{"formula": "Ca2CuF8", "sg": "C2/m", "xc": "r2SCAN", "shortest distance from Ca to its first shell of neighbours [Å]": 2.243, "longest distance from Ca to its first shell of neighbours [Å]": 2.468}
{"formula": "Ca5MgTe5S", "sg": "#8", "xc": "HSE06", "shortest distance from Ca to its first shell of neighbours [Å]": 2.941, "longest distance from Ca to its first shell of neighbours [Å]": 3.320}
{"formula": "BaCaAl4O8", "sg": "#6", "xc": "HSE06", "shortest distance from Ca to its first shell of neighbours [Å]": 2.461, "longest distance from Ca to its first shell of neighbours [Å]": 2.935}